Simulation summary

Q: What does ωB97X give for Ge on the C site (3-fold site) in CsC2N5 [C2/c, #15] (12.5% Ge)?
A: The calculated widest DOS gap near the Fermi level E_F is 8.078 eV and the calculated gap between the highest occupied and lowest unoccupied levels is 8.078 eV.

Q: What does rVV10 give for the neutral Se vacancy (site 8 of 8) in Hf2ZrTiSe8 [P1, #1] (24-atom cell, from the pure elements) (remark: doubtful: it relaxed to a cell whose proportions differ from the given one's by over 8%)?
A: The E_f is 3.24 eV.

Q: What does GGA-PBEsol give for Pb on the Ti site in CaTi2O4 [Cmcm, #63] (1 in 12)?
A: The energy of substitution is 5.73 eV.

Q: What does HSE12s give for MgAgInSe3(010) surface [Cm, #8] (6.4 Å film)?
A: The calculated VBM–CBM gap is 2.26 eV.

Task: estimate the MACE-MPA-0 (machine-learned potential) result for the neutral Se vacancy (site 1 of 3) in ordered GeSe0.75Te0.25 [Pm, #6] (32-atom cell, from the pure elements) (remark: doubtful: it includes the strain energy of another functional's geometry).
Answer: E_f 2.05 eV

Q: What does HSE12 give for potassium cyanide (KCN) [Cc, #9]?
A: The calculated VBM–CBM gap is 7.60 eV.

Task: estimate the HSE12s result for Hf3Zr2CN4(110) surface [I4/mmm, #139] (4.5 Å film).
Answer: average DOS within approximately ±0.2 eV of the Fermi level 0.403 states/eV per atom

Task: estimate the vdW-DF3-opt2 result for Bi3GaS3Se3 [Pm] (remark: doubtful: it includes the strain energy of another functional's geometry).
Answer: enthalpy of formation -0.43 eV/atom

Task: estimate the N12 result for Sc6Zn2Cd3Si [Amm2].
Answer: average DOS within approximately ±0.4 eV of the Fermi level 0.807 states/eV per atom

Q: What does TASK give for B1 indium monoselenide?
A: The average DOS within approximately ±0.2 eV of the Fermi level is 0.458 states/eV per atom and the avg. Fermi velocity v_F is 8.623 10⁵ m/s.

Q: What does GGA-PBEsol give for Ir2PtNiAl4(110) surface [P4mm, #99] (4.2 Å film)?
A: The E_surf is 2.05 J/m^2.

Q: What does HSE06 give for TiBi2(010) surface [Fddd, #70] (7.6 Å film) (remark: doubtful: it includes the strain energy of another functional's geometry)?
A: The E_surf is 0.82 J/m^2.